Calculated properties

Formula, Case, Method, Remark, "Binding energy of the Ru 3d5/2 photoemission line (zero at the Fermi level, calibrated using one measured line) [eV]", Binding energy offset of the ruthenium 3d5/2 photoemission peak from the substrate's own peak [eV]
Ru(0001) fully covered with fcc-site H, "surface Ru atom (bonded to 3 H and 9 Ru, and to C of the adsorbate; level with the adsorbate-free surface's top heavy atom) beside intact adsorbed C2H2, surface coverage 0.99 nm⁻²", PBEsol ΔSCF on r²SCAN+rVV10 geometries, "at best metastable, as a reacted form is lower; a bond of the surface opens", 279.83, -0.17